Calculated properties

Al1 P1 S1 Zn1 in R3m, No. 160 / r2SCAN meta-GGA / enthalpy of formation -0.88 eV per atom
Al1 Cu1 Pt1 Ti1 in P4<sub>2</sub>/mmc, No. 131 / DFT (PBEsol) / enthalpy of formation -0.55 eV per atom
F3 Li3 Mo1 S3 in R3, No. 146 / DFT (PBEsol) / enthalpy of formation -1.72 eV per atom
Sr2PtP in Amm2 / DFT-LDA / enthalpy of formation -0.96 eV per atom
Au1 In1 Mg2 in Fm-3m, No. 225 / r2SCAN+SOC / enthalpy of formation -0.33 eV per atom
Ag2InBS4 in I-4 / GAM / enthalpy of formation -0.26 eV per atom
Cs2 S2 Se2 Sr1 Zn2 in C2/m, No. 12 / r2SCAN meta-GGA / enthalpy of formation -1.46 eV per atom
Li2PbGeS4 in I-42m / r2SCAN meta-GGA / enthalpy of formation -0.98 eV per atom
ordered Ge<sub>0.4</sub>Si<sub>0.6</sub> in Cm, No. 8 / HSE06 hybrid DFT / enthalpy of formation 0.01 eV per atom
CdGaF6 in R-3 / r2SCAN+SOC / enthalpy of formation -2.26 eV per atom
Zn5Si in P-62m / SOGGA11 / enthalpy of formation 0.15 eV per atom
ordered TaSi<sub>1.5</sub>Ge<sub>0.5</sub>C<sub>2</sub> in I-4m2, No. 119 / PBEsol+SOC (remark: doubtful: it includes the strain energy of another functional's geometry) / enthalpy of formation 0.27 eV per atom
LaYAuPd in F-43m / SCAN / enthalpy of formation -0.95 eV per atom
ordered Pt<sub>2</sub>Ge<sub>0.5</sub>Si<sub>0.5</sub> in P4/mmm, No. 123 / DFT (PBEsol) / enthalpy of formation -0.58 eV per atom
As1 Bi1 Ca2 K2 in P4mm, No. 99 / r2SCAN+D3(BJ)-ATM (remark: doubtful: it includes the strain energy of another functional's geometry) / enthalpy of formation -0.95 eV per atom
HgZn3S4 in Cm / WC / enthalpy of formation -0.76 eV per atom
MgCdZn4S6 in Pmm2 / DFT (PBEsol) / enthalpy of formation -0.89 eV per atom
Bi1 Ca2 I1 O6 in R3, No. 146 / r2SCAN meta-GGA (remark: doubtful: two programs disagree under PBEsol) / enthalpy of formation -1.76 eV per atom
V2Re in P-3m1 / PET-MAD-S 1.6 (machine-learned potential) / enthalpy of formation -0.36 eV per atom
ordered K<sub>0.5</sub>Cs<sub>0.5</sub>MgAs in P4mm, No. 99 / r2SCAN meta-GGA / enthalpy of formation -0.83 eV per atom
Mg2 Nb2 O7 in C2/m, No. 12 / r2SCAN meta-GGA / enthalpy of formation -2.99 eV per atom
GaVO<sub>4</sub> (gallium orthovanadate) in F-43m, No. 216 / DFT (PBEsol) / enthalpy of formation -2.15 eV per atom
Ag2 Ta1 in Cmcm, No. 63 / DFT (PBEsol) / enthalpy of formation 0.37 eV per atom
Ag4 Pd1 Sr1 in F-43m, No. 216 / r2SCAN+SOC / enthalpy of formation -0.18 eV per atom
C4 Ta1 W1 Zr2 in Pmm2, No. 25 / r2SCAN meta-GGA / enthalpy of formation -0.19 eV per atom
ordered MnIn<sub>0.5</sub>Al<sub>0.5</sub> in P4/mmm, No. 123 / PET-OMat-S (machine-learned potential) / enthalpy of formation -0.03 eV per atom
Al2 Bi3 Ga2 P1 in R3m, No. 160 / HSE06 hybrid DFT (remark: doubtful: it includes the strain energy of another functional's geometry) / enthalpy of formation -0.07 eV per atom
Ag1 Sb1 Sn1 in Pmc2<sub>1</sub>, No. 26 / rev-vdW-DF2 (remark: doubtful: it includes the strain energy of another functional's geometry) / enthalpy of formation 0.05 eV per atom
ReO3-type CaHfF<sub>6</sub> / SevenNet-l3i5+D3(BJ) (machine-learned potential) / enthalpy of formation -3.96 eV per atom
K2 La1 O4 Y1 in P2/m, No. 10 / SevenNet-0 (machine-learned potential) / enthalpy of formation -2.73 eV per atom
Cr1 Fe3 Ni1 Pd1 in R3m, No. 160 / r2SCAN meta-GGA / enthalpy of formation 0.15 eV per atom
ordered InAs<sub>0.5</sub>Sb<sub>0.5</sub> in P4/nmm, No. 129 / rMS-RPBEl / enthalpy of formation 0.01 eV per atom